compound	system	functional	remark	reaction energy with the products still adsorbed, referenced to the separated reactants [eV]
clean (111) facet of Cu	reaction Ru(EtCp)2 → C14H17Ru* + H* (by C-H scission; Ru(EtCp)2 = bis(ethylcyclopentadienyl)ruthenium) at a full inhibitor layer of 2,2,6,6-tetramethyl-3,5-heptanedione (enol) (bound by Hthd → C11H19O2* + ½ H2; 1.3 per nm²), less one molecule per cell,, lateral cell area: 1.48 nm²	rev-vdW-DF2//r2SCAN+rVV10	not checked against measurements; no path to this product was searched; the inhibitors move aside, over an unknown barrier	-0.55